DFT results

CH3I adspecies on the Si termination of C54 TiSi2(111) by RPBE//rev-vdW-DF2 (remark: the same calculation in rev-vdW-DF2 missed its lab check) → adsorption energy (negative if bound) 0.08 eV, formation energy (against CH4(g), HI(g) and H2(g)) 0.82 eV
the reaction N(CH3)3* → CH3N(CH2)CH3* + H* on Ir(111) by rev-vdW-DF2 (remark: not checked against measurements) → reaction energy (each species adsorbed separately) -0.29 eV